Crystal & Space group & Case & Functional & Remark & Substitution energy E$_{sub}$ [eV] \\
\hline
ScGa3Al3N7 & Cm & P substituting for N (site 3 of 7), 1 in 21 & HSE06 & - & 2.89 \\
trigonal Sc$_{3}$Pt$_{3}$CuGe$_{2}$ & #157 & scandium-site zirconium (Zr$_\text{Sc}$), 1 out of 9 & PET-OMAD-S (machine-learned potential) & - & 0.18 \\
monoclinic La$_{5}$Sn$_{2}$O$_{12}$ & #12 & tin-site arsenic (As$_\text{Sn}$), 1 out of 4 & r2SCAN & - & -0.77 \\
orthorhombic Cu$_{3}$AsS$_{4}$ & #31 & sulfur-site nitrogen (N$_\text{S}$) (site 2 of 3), 1 out of 16 & PBEsol & - & 1.68 \\
tetragonal Au$_{3}$Ag$_{12}$Cu & #123 & gold-site nickel (Ni$_\text{Au}$) (site 1 of 2), 1 out of 6 & HSE06 & - & 1.16 \\
monoclinic ZnN$_{4}$H$_{8}$Cl$_{2}$ & #12 & chlorine-site bromine (Br$_\text{Cl}$), 1 out of 6 & r2SCAN & doubtful: the cell isn't fully relaxed & 0.34 \\
zircon-type YVO$_{4}$ & - & vanadium-site arsenic (As$_\text{V}$), 1 out of 8 & r2SCAN & - & 4.01 \\
tetragonal Ta$_{3}$B$_{2}$ & #127 & tantalum-site niobium (Nb$_\text{Ta}$) (12-fold site), 1 out of 24 & PBEsol & - & 0.04 \\
CoPtF6 & R-3 & Ni substituting for Co, 1 in 4 & WC & doubtful: it includes the strain energy of another functional's geometry & 0.12 \\
Cr3Ge & Pm-3n & Pb substituting for Ge, 1 in 8 & HSE06 & doubtful: it includes the strain energy of another functional's geometry & 3.68 \\
orthorhombic Sr$_{2}$SnO$_{4}$ & #64 & tin-site gallium (Ga$_\text{Sn}$), 1 out of 4 & WC & doubtful: it includes the strain energy of another functional's geometry & 1.01 \\
orthorhombic Sr$_{2}$PtZn$_{3}$Ga$_{4}$ & #21 & zinc-site aluminum (Al$_\text{Zn}$) (5-fold site), 1 out of 9 & PBEsol & - & 0.06 \\
orthorhombic CaZnO$_{2}$ & #62 & calcium-site lutetium (Lu$_\text{Ca}$), 1 out of 8 & LDA & doubtful: it includes the strain energy of another functional's geometry & 0.11 \\
tetragonal CaLaPd$_{5}$P$_{2}$ & #123 & calcium-site hafnium (Hf$_\text{Ca}$), 1 out of 4 & vdW-DF2 & doubtful: it includes the strain energy of another functional's geometry & 0.38 \\
cubic Ni$_{4}$AgIn & #216 & silver-site gold (Au$_\text{Ag}$), 1 out of 4 & PET-OMAD-S (machine-learned potential) & not the ground state & -0.24 \\
rhombohedral Sb$_{2}$Se$_{2}$Te & #160 & selenium-site sulfur (S$_\text{Se}$) (6-fold site), 1 out of 14 & HSE06+D3(BJ) & doubtful: it includes the strain energy of another functional's geometry & -0.04 \\
trigonal Ti$_{10}$Sn$_{7}$ & #162 & titanium-site scandium (Sc$_\text{Ti}$) (14-fold site), 1 out of 20 & HSE06 & doubtful: it includes the strain energy of another functional's geometry & -0.06 \\
orthorhombic Si$_{4}$C$_{3}$Ge & #31 & carbon-site arsenic (As$_\text{C}$) (site 1 of 3), 1 out of 12 & PBEsol & - & 2.39 \\
SnSi9 & I-4 & Ga substituting for Sn, 1 in 4 & HSE06 & doubtful: it includes the strain energy of another functional's geometry & 0.54 \\
hexagonal ScRuSi & #189 & silicon-site bismuth (Bi$_\text{Si}$) (9-fold site), 1 out of 9 & PBEsol & - & 1.87 \\
Sc2GaAl2N5 & R3m & Ge substituting for Al (site 2 of 2), 1 in 8 & optB86b-vdW & doubtful: it includes the strain energy of another functional's geometry & 3.94 \\
trigonal S & #154 & substitutional silver atom (Ag$_\text{S}$), 1 out of 54 & r2SCAN+rVV10 & - & 0.72 \\
tetragonal Sr$_{4}$Zn & #139 & zinc-site lithium (Li$_\text{Zn}$), 1 out of 5 & r2SCAN+SOC & - & 0.38 \\
In5AlP4Sb2 & P1 & Ge substituting for P (site 2 of 4), 1 in 8 & r2SCAN+SOC & - & 1.34 \\